Relaxed structures from a DFT study of atomic H adsorbed on Al/Ir-terminated IrAl(110) precovered with 2.9 PF3 per nm²

They can include metastable forms and reference structures, such as a clean host or a free molecule. Learned potentials proposed many of the starting structures, and made any amorphous part.

A slab (Al32F9HIr32P3), relaxed in rev-vdW-DF2 with the first 32 atoms held:
77
Lattice="10.4141 0 0 -3.4714 9.8185 0 0 0 22.5" pbc="T T F"
Ir 0.868 1.227 6
Al 3.471 1.227 6
Ir 6.075 1.227 6
Al 8.678 1.227 6
Al 0 3.682 6
Ir 2.603 3.682 6
Al 5.207 3.682 6
Ir 7.81 3.682 6
Ir -0.868 6.136 6
Al 1.736 6.136 6
Ir 4.339 6.136 6
Al 6.943 6.136 6
Al -1.736 8.591 6
Ir 0.868 8.591 6
Al 3.471 8.591 6
Ir 6.075 8.591 6
Al 0 0 8.126
Ir 2.603 0 8.126
Al 5.207 0 8.126
Ir 7.81 0 8.126
Ir -0.868 2.455 8.126
Al 1.736 2.455 8.126
Ir 4.339 2.455 8.126
Al 6.943 2.455 8.126
Al -1.736 4.909 8.126
Ir 0.868 4.909 8.126
Al 3.471 4.909 8.126
Ir 6.075 4.909 8.126
Ir -2.603 7.364 8.126
Al 0 7.364 8.126
Ir 2.603 7.364 8.126
Al 5.207 7.364 8.126
Ir 0.911 1.199 10.234
Ir 6.066 1.234 10.192
Ir 2.549 3.719 10.235
Ir 7.757 3.708 10.231
Ir -0.838 6.114 10.232
Ir 4.38 6.105 10.235
Ir 0.825 8.633 10.23
Al 3.482 8.593 10.248
Ir 6.11 8.566 10.207
Al 8.681 1.217 10.25
Al 3.478 1.254 10.266
Al -0.026 3.663 10.276
Al 5.186 3.671 10.269
Al 6.945 6.136 10.285
Al 1.746 6.168 10.273
Al -1.732 8.59 10.284
Ir 7.805 0 12.267
Ir 9.511 2.426 12.267
Ir 4.322 2.471 12.273
Ir 2.622 7.411 12.263
Ir 7.797 7.377 12.347
Al 1.704 2.458 12.417
Al 3.438 4.94 12.413
Al 8.645 4.895 12.406
Al 0.01 7.382 12.401
Ir 2.607 0.034 12.497
Al 5.248 0.026 12.481
Al 6.936 2.402 12.475
Ir 0.833 4.929 12.495
Ir 6.036 4.898 12.505
Al 5.205 7.418 12.517
Al 6.884 9.806 12.507
H -2.191 7.072 13.886
P 2.638 0.007 14.671
P 5.939 4.741 14.673
P 0.791 4.85 14.663
F 6.657 3.547 15.422
F 1.305 3.56 15.42
F 4.529 4.589 15.377
F -0.596 4.972 15.416
F -0.288 8.549 15.431
F 1.283 0.142 15.47
F 3.459 1.088 15.469
F 1.579 5.916 15.507
F 6.489 5.906 15.576

A slab (Al32F9HIr32P3), relaxed in rev-vdW-DF2 with the first 32 atoms held:
77
Lattice="10.4141 0 0 -3.4714 9.8185 0 0 0 22.5" pbc="T T F"
Ir 0.868 1.227 6
Al 3.471 1.227 6
Ir 6.075 1.227 6
Al 8.678 1.227 6
Al 0 3.682 6
Ir 2.603 3.682 6
Al 5.207 3.682 6
Ir 7.81 3.682 6
Ir -0.868 6.136 6
Al 1.736 6.136 6
Ir 4.339 6.136 6
Al 6.943 6.136 6
Al -1.736 8.591 6
Ir 0.868 8.591 6
Al 3.471 8.591 6
Ir 6.075 8.591 6
Al 0 0 8.126
Ir 2.603 0 8.126
Al 5.207 0 8.126
Ir 7.81 0 8.126
Ir -0.868 2.455 8.126
Al 1.736 2.455 8.126
Ir 4.339 2.455 8.126
Al 6.943 2.455 8.126
Al -1.736 4.909 8.126
Ir 0.868 4.909 8.126
Al 3.471 4.909 8.126
Ir 6.075 4.909 8.126
Ir -2.603 7.364 8.126
Al 0 7.364 8.126
Ir 2.603 7.364 8.126
Al 5.207 7.364 8.126
Ir 6.063 1.233 10.238
Ir 0.825 1.264 10.23
Ir 2.653 3.649 10.23
Ir 7.855 3.656 10.235
Al 1.727 6.13 10.244
Ir 4.335 6.132 10.196
Ir -0.92 6.176 10.233
Ir 0.863 8.591 10.199
Ir 6.1 8.571 10.234
Al 3.469 1.214 10.272
Al 8.674 1.221 10.283
Al 0.018 3.714 10.274
Al 5.225 3.688 10.272
Al 6.929 6.125 10.27
Al -1.732 8.614 10.271
Al 3.459 8.575 10.266
Ir 2.595 0.014 12.278
Ir 6.077 4.911 12.278
Ir 0.887 4.953 12.265
Ir 2.567 7.326 12.269
Ir 4.294 9.808 12.341
Al 10.398 0.006 12.406
Al 6.928 2.443 12.435
Al 1.726 2.484 12.416
Al -1.722 4.924 12.419
Al 5.141 7.354 12.437
Ir -0.869 2.476 12.503
Ir 4.333 2.456 12.498
Al 3.463 4.938 12.504
Al 0.014 7.379 12.5
Ir 7.78 7.382 12.493
Al 1.734 9.768 12.471
H 4.634 9.425 13.887
P 4.29 2.384 14.666
P 9.534 2.428 14.677
P 7.752 7.307 14.66
F -0.313 1.16 15.434
F 4.919 1.155 15.433
F 2.899 2.388 15.418
F 8.158 2.514 15.449
F 8.19 5.984 15.41
F 6.391 7.523 15.435
F -0.11 3.523 15.501
F 4.98 3.525 15.503
F -1.788 8.316 15.494

A slab (Al32F9HIr32P3), relaxed in rev-vdW-DF2 with the first 32 atoms held:
77
Lattice="10.4141 0 0 -3.4714 9.8185 0 0 0 22.5" pbc="T T F"
Ir 0.868 1.227 6
Al 3.471 1.227 6
Ir 6.075 1.227 6
Al 8.678 1.227 6
Al 0 3.682 6
Ir 2.603 3.682 6
Al 5.207 3.682 6
Ir 7.81 3.682 6
Ir -0.868 6.136 6
Al 1.736 6.136 6
Ir 4.339 6.136 6
Al 6.943 6.136 6
Al -1.736 8.591 6
Ir 0.868 8.591 6
Al 3.471 8.591 6
Ir 6.075 8.591 6
Al 0 0 8.126
Ir 2.603 0 8.126
Al 5.207 0 8.126
Ir 7.81 0 8.126
Ir -0.868 2.455 8.126
Al 1.736 2.455 8.126
Ir 4.339 2.455 8.126
Al 6.943 2.455 8.126
Al -1.736 4.909 8.126
Ir 0.868 4.909 8.126
Al 3.471 4.909 8.126
Ir 6.075 4.909 8.126
Ir -2.603 7.364 8.126
Al 0 7.364 8.126
Ir 2.603 7.364 8.126
Al 5.207 7.364 8.126
Ir 0.841 1.243 10.234
Ir 6.036 1.261 10.235
Ir 7.866 3.645 10.234
Ir 2.653 3.654 10.23
Ir -0.866 6.131 10.199
Al 6.939 6.126 10.244
Ir 4.292 6.172 10.231
Ir 0.878 8.582 10.238
Ir 6.072 8.586 10.196
Al 3.468 1.221 10.283
Al 8.673 1.21 10.27
Al 0.021 3.693 10.271
Al 5.231 3.71 10.274
Al 1.724 6.129 10.271
Al -1.747 8.573 10.266
Al 3.472 8.611 10.272
Ir 7.811 0.004 12.279
Ir 0.885 4.906 12.277
Ir 6.11 4.941 12.266
Ir 7.787 7.316 12.27
Ir -0.863 9.771 12.341
Al 1.748 2.441 12.406
Al 6.954 2.472 12.42
Al 3.502 4.91 12.417
Al 1.73 9.801 12.434
Al 6.956 9.752 12.436
Ir -0.838 2.432 12.493
Ir 4.36 2.461 12.503
Al -1.726 4.927 12.499
Al -0.046 7.345 12.471
Ir 2.607 7.361 12.498
Al 5.238 7.364 12.504
H 2.141 0.137 13.889
P 4.319 2.436 14.678
P 9.521 2.383 14.66
P 2.557 7.3 14.666
F -0.242 1.171 15.437
F 4.854 1.165 15.449
F 8.13 2.366 15.414
F 2.934 2.552 15.434
F 3.022 5.99 15.421
F 1.19 7.488 15.435
F -0.224 3.542 15.489
F 5.098 3.525 15.501
F 3.407 8.331 15.499

A slab (Al32F9HIr32P3), relaxed in rev-vdW-DF2 with the first 32 atoms held:
77
Lattice="10.4141 0 0 -3.4714 9.8185 0 0 0 22.5" pbc="T T F"
Ir 0.868 1.227 6
Al 3.471 1.227 6
Ir 6.075 1.227 6
Al 8.678 1.227 6
Al 0 3.682 6
Ir 2.603 3.682 6
Al 5.207 3.682 6
Ir 7.81 3.682 6
Ir -0.868 6.136 6
Al 1.736 6.136 6
Ir 4.339 6.136 6
Al 6.943 6.136 6
Al -1.736 8.591 6
Ir 0.868 8.591 6
Al 3.471 8.591 6
Ir 6.075 8.591 6
Al 0 0 8.126
Ir 2.603 0 8.126
Al 5.207 0 8.126
Ir 7.81 0 8.126
Ir -0.868 2.455 8.126
Al 1.736 2.455 8.126
Ir 4.339 2.455 8.126
Al 6.943 2.455 8.126
Al -1.736 4.909 8.126
Ir 0.868 4.909 8.126
Al 3.471 4.909 8.126
Ir 6.075 4.909 8.126
Ir -2.603 7.364 8.126
Al 0 7.364 8.126
Ir 2.603 7.364 8.126
Al 5.207 7.364 8.126
Ir 0.843 1.247 10.234
Ir 6.08 1.227 10.199
Ir 7.863 3.642 10.233
Ir 2.608 3.686 10.196
Al 5.215 3.688 10.244
Ir -0.912 6.162 10.235
Ir 4.29 6.169 10.231
Ir 0.88 8.585 10.238
Ir 6.118 8.554 10.231
Al 3.484 1.243 10.266
Al 8.675 1.204 10.271
Al 0.014 3.693 10.27
Al 1.718 6.13 10.272
Al 6.925 6.104 10.274
Al -1.731 8.597 10.283
Al 3.474 8.604 10.272
Ir 2.649 0.01 12.341
Ir 4.376 2.492 12.269
Ir 0.865 4.907 12.278
Ir 6.057 4.865 12.265
Ir 4.348 9.804 12.278
Al 1.803 2.464 12.437
Al 8.665 4.893 12.419
Al 5.217 7.334 12.417
Al 0.015 7.375 12.434
Al -3.455 9.812 12.406
Al 5.209 0.051 12.471
Ir -0.836 2.435 12.493
Al 6.929 2.439 12.5
Al 3.48 4.88 12.504
Ir 7.812 7.342 12.503
Ir 2.609 7.362 12.498
H 2.311 0.391 13.887
P -0.806 2.509 14.66
P -2.587 7.387 14.678
P 2.65 7.434 14.666
F 0.559 2.315 15.432
F -1.265 3.824 15.412
F -1.21 7.294 15.447
F 4.039 7.393 15.422
F 2.052 8.68 15.431
F 7.267 8.657 15.437
F 8.752 1.485 15.495
F 1.928 6.312 15.502
F 7.053 6.294 15.5
